{"compound": "dolomite-type B2MgO6Sn", "system": "F at the O position (FO), growth conditions most conducive to defect formation", "method": "r2SCAN with HSE06 band edges", "energy of formation for net charge +1 with the electron chemical potential at the VBM [eV]": -2.04, "energy of formation for net charge 0 with the electron chemical potential at the VBM [eV]": 2.57, "energy of formation for net charge -1 with the electron chemical potential at the VBM [eV]": 7.24}
{"compound": "zinc selenide (ZnSe)", "system": "migration of the Cl interstitial, zinc-blende, singly negative", "method": "RPA+ on r2SCAN's orbitals", "remark": "this method missed its lab check", "migration barrier in all three dimensions [eV]": 0.87}